Task: estimate the rev-vdW-DF2 on r²SCAN+rVV10 geometries result for the reaction Ge-S + H2 → Ge-H + H-S of one molecule with one Ge-S bond in GeS2 (amorphous) (breaking one 2.25 Å bond, chosen for its low saddle-point energy, between an attacked Ge with 4 S ligands and a leaving S linking 2 Ge at an angle of 104°) (remark: not checked against measurements; a learned potential made the glass; other bonds change too; the molecule is no longer intact at the start; includes a lasting rearrangement of the glass).
Answer: E(pre-reaction complex) − E(empty glass) − E(free molecule) -0.21 eV

Q: What does r²SCAN on r²SCAN+rVV10 geometries give for the reaction Si-OH + HBr → Si-Br + H2O of one molecule with one Si-OH bond in amorphous Si36O75H6 cell representing SiO2 with one OH per six silicon atoms (for cleavage of one typical Si–O bond of length 1.61 Å, Si center bound to 4 O, departing O bound to 1 H and 1 Si, Si–O–H angle 120°) (remark: not checked against measurements; the glass is a bond-switching model)?
A: The E(pre-reaction complex) − E(empty glass) − E(free molecule) is 1.14 eV.